According to binary-encounter-Bethe (BEB) theory on G0W0 levels//ωB97X-D3(BJ), gaseous CdI2 (name: cadmium diiodide) (remark: not checked against measurements) has an electron energy E_max at peak ionization cross section of 58 eV.
At the binary-encounter-Bethe (BEB) theory on G0W0 levels//ωB97X-D3(BJ) level, gaseous AlMe(OMe) (name: methoxo(methyl)aluminium) (remark: not checked against measurements) shows an electron energy E_max at peak ionization cross section of 70 eV.
At the binary-encounter-Bethe (BEB) theory on G0W0 levels//ωB97X-D3(BJ) level, gaseous S(OH)(OEt) (name: ethoxo(hydroxo)sulfur) (remark: not checked against measurements) shows an electron energy E_max at peak ionization cross section of 79 eV.
According to binary-encounter-Bethe (BEB) theory on G0W0 levels//ωB97X-D3(BJ), gaseous ZnEt(NCO) (name: ethyl(isocyanato)zinc) (remark: not checked against measurements) has an electron energy E_max at peak ionization cross section of 86 eV.